Calculated properties

| formula | space group | case | theory | result |
|---|---|---|---|---|
| L12 ScIr3 | - | - | optB86b-vdW | density of states within about 0.2 eV of the Fermi level 1.032 states/eV per atom; shear modulus (Hill average) 123.5 GPa; Young's modulus (Hill average) 320.0 GPa; elastic constant C11 354.6 GPa; elastic constant C12 213.5 GPa; elastic constant C44 179.7 GPa |
| CdZn3O4 | P4mm | - | PBEsol+D3(BJ) | density of states within about 0.2 eV of the Fermi level 0.071 states/eV per atom |
| HoFe2Sn2 | I4/mmm | - | PBEsol | density of states within about 0.2 eV of the Fermi level 1.682 states/eV per atom; spin polarisation near the Fermi level -58.39 %; largest spin moment on one atom 3.607 μB |
| AuSn3 | Fm-3m | - | PBE+D3(BJ) | density of states within about 0.2 eV of the Fermi level 0.465 states/eV per atom |
| RuSTe | Cm | -1% biaxial strain in the (001) plane | PBEsol | density of states within about 0.2 eV of the Fermi level 0.601 states/eV per atom; energy relative to the unstrained cell 2.618 meV/atom; mean in-plane stress, positive in tension -2.054 GPa |
| W2Mo | Fmmm | - | PBE | density of states within about 0.2 eV of the Fermi level 0.520 states/eV per atom; mean Fermi velocity 7.202 10⁵ m/s |
| CuGaSi | P4/nmm | -4.5% biaxial strain in the (001) plane, other dimensions held | LDA | density of states within about 0.2 eV of the Fermi level 0.240 states/eV per atom; mean in-plane stress, positive in tension -12.42 GPa |
| ordered Ge1.5Si0.5C | P3m1 | at 3 GPa | AM05 | density of states within about 0.2 eV of the Fermi level 0.321 states/eV per atom |